Simulation summary

With r2SCAN meta-GGA, we obtain for Pd5Ca4Ba (P4/mmm) an unscreened Drude plasma energy of 3.28 eV, a ħω of the lowest plasmon of 9.36 eV, a plasmonic quality factor −ε1/ε2 at 633 nm of 0.98, a solar absorptivity of the opaque material of 36 %, a VLT (10 nm film) of 42 % and a width of the energy range where the principal components of Re ε differ in sign of 0.00 eV.
Calculations on CoScLiSb (F-43m) with r2SCAN meta-GGA yield a shortest Li–Sb bond length of 2.69 Å and a shortest Sc–Co bond length of 2.69 Å.
With r2SCAN meta-GGA, we obtain for Pd8GeBi2 (Immm) a heat of formation of -0.3 eV/atom.
Calculations on RhNi4 (I4/m) with r2SCAN meta-GGA yield a (ρλ)_max (worst transport axis) of 7.18 ×10⁻¹⁶ Ω m² and a current spin polarization of 15 %.
Calculations on UScPb2S6 (P21/c) with r2SCAN meta-GGA yield a magnetic moment of 0.0 μB per atom.
With r2SCAN+rVV10, we obtain for TaRb3PoSe3 (R3m) an unsigned quadrupole coupling constant (QCC) of Ta of 584 MHz, a highest pure quadrupole resonance frequency of tantalum of 125 MHz, a Vzz at the Po nucleus of 28.5 ×10²¹ V/m², an EFG asymmetry parameter η at the Po site of 0.00, a Vzz at the Se nucleus of 3.75 ×10²¹ V/m² and an EFG asymmetry parameter η at the Se site of 0.11.
Calculations on Cs3TlTh2Te6 (C2/m) with r2SCAN+rVV10 yield an electron DOS mass mde of 1.3 m_0, a Nc at room temperature of 3.7e+19 cm⁻³, an energy separation between the two lowest conduction bands of 0.30 eV, a hole mass of 1.1 m_0, a hole density-of-states effective mass of 1.3 m_0 and an effective DOS Nv (T = 300 K) of 3.6e+19 cm⁻³.
Calculations on Pu2YRb3Te6 (C2/m) with r2SCAN+rVV10 yield a mh* along b of 0.50 m_0, a mh* (4° from a) of 0.63 m_0 and a hole effective mass at 4° from the normal to the ab plane of 4.5 m_0.
With r2SCAN meta-GGA, we obtain for Pt5IrMg6 (P2/m) a C46 of 6.6 GPa.
With r2SCAN meta-GGA, we obtain for KSrYB2O6 (P21/m) a shortest B–O bond length of 1.37 Å, a shortest Y–O bond length of 2.20 Å, a shortest Sr–O bond length of 2.67 Å and a shortest K–O bond length of 2.83 Å.
With r2SCAN meta-GGA, we obtain for IrVNb2 (P42/mmc) an intensity reflection coefficient at 450 nm of 63 %, an intensity reflection coefficient at 550 nm of 66 %, an intensity reflection coefficient at 633 nm of 65 % and an intensity reflection coefficient at 650 nm of 66 %.
With r2SCAN+rVV10, we obtain for C18H14N2O3 (P-1) a heat of formation of -0.1 eV/atom.
With r2SCAN meta-GGA, we obtain for PbTlPdBa (Cmc21) a DOS(EF) of 0.46 per eV per atom.
Calculations on UBa2O3N (Immm) with r2SCAN meta-GGA yield a conduction-band effective mass along b of 0.86 m_0, a me* along a of 0.93 m_0 and an electron effective mass along c of 1.1 m_0.
With r2SCAN meta-GGA, we obtain for MnBa3N3 (P63/m) a modulus of rigidity of 23.1 GPa, a Young's modulus (Y) of 58.0 GPa, a Poisson ratio of 0.26, a crystal density of 5.31 g/cm3, a modulus of hydrostatic compression of 36.5 GPa and an A^U of 0.39.
With r2SCAN meta-GGA, we obtain for Rh2CoRb3Se6 (C2/m) a calculated direct gap Eg^dir of 1.20 eV.
Calculations on RuLa3Sr (Cmmm) with r2SCAN meta-GGA yield an interband contribution to ε2 at 3 eV of 11 and an interband contribution to ε2 at 5 eV of 3.8.
Calculations on ErTb3K4S8 (R-3m) with r2SCAN+rVV10 yield an electron DOS mass mde of 1.1 m_0, a Nc at room temperature of 2.9e+19 cm⁻³, an energy separation between the two lowest conduction bands of 0.01 eV, a hole mass of 0.84 m_0, a hole density-of-states effective mass of 1.7 m_0 and an effective DOS Nv (T = 300 K) of 5.4e+19 cm⁻³.
Calculations on SnPb3Br6Cl2 (C2/m) with r2SCAN+rVV10 shifted to the HSE06 gap yield a refractive index n (λ → ∞) of 2.20, an optical permittivity ε_opt of 4.86, a real refractive index (589 nm) of 2.34, a birefringence in the long-wavelength limit of 0.094, a Δn at 589 nm of 0.116 and an Abbe number of 11.
Calculations on PtPd5La2 (Pbam) with r2SCAN meta-GGA yield an ε′(633 nm) of 24 and an imaginary part of the dielectric function at 633 nm of 18.
Calculations on RhMnMoSi (F-43m) with r2SCAN meta-GGA yield a volume scaling exponent of the magnetic moment of 1.63 and a modulus of hydrostatic compression of 213 GPa.
With r2SCAN meta-GGA, we obtain for Zn2PtMgSr (Imm2) a DOS(EF) of 0.41 per eV per atom.
Calculations on Tl6LaCa5 (Cmmm) with r2SCAN meta-GGA yield a mean Bader basin volume V_Bader of Ca of 15.7 Å³, a mean Bader basin volume V_Bader of La of 26.1 Å³ and a mean Bader basin volume V_Bader of Tl of 40.9 Å³.
With r2SCAN meta-GGA, we obtain for In2MgY (P4/mmm) a heat of formation of -0.5 eV/atom.
With r2SCAN shifted to the HSE06 gap, we obtain for La6UO12 (R-3) a refractive index n (λ → ∞) of 1.99, an optical permittivity ε_opt of 3.95, a real refractive index (589 nm) of 2.03, a birefringence in the long-wavelength limit of 0.044, a Δn at 589 nm of 0.048 and an Abbe number of 35.
Calculations on Li2ZrN2 (lithium zirconium nitride) (P-3m1) with r2SCAN meta-GGA yield a CBM effective mass of 0.82 m_0.
With r2SCAN+U, we obtain for TiTaO4 (Pc) a K/G of 2.55, a vl of 6.61 km/s, a shear-wave speed cs of 3.36 km/s, a mean acoustic wave velocity of 3.76 km/s, a Debye temperature of 499 K and a minimum phonon thermal conductivity of 1.5 W/mK.
Calculations on NbSrRb5P4 (Cc) with r2SCAN+rVV10 yield an energy above the convex hull of 0.0 meV atom⁻¹, an atomization energy per atom of 3.19 eV/atom and a crystal density of 3.30 g/cm3.
With r2SCAN meta-GGA, we obtain for AlGaAuCa (C2/m) an intensity reflection coefficient at 450 nm of 57 %, an intensity reflection coefficient at 550 nm of 55 %, an intensity reflection coefficient at 633 nm of 56 % and an intensity reflection coefficient at 650 nm of 56 %.
Calculations on Ag4Sc3Si4 (Immm) with r2SCAN meta-GGA yield a volume per atom of 18 Å3/atom.
With r2SCAN meta-GGA, we obtain for Pb2NaRb3F9 (P-3m1) a heat of formation of -2.7 eV/atom.
With r2SCAN meta-GGA, we obtain for Re3FeLa5O16 (P-1) an average spin moment per Fe atom including induced moments of 4.04 μ_B.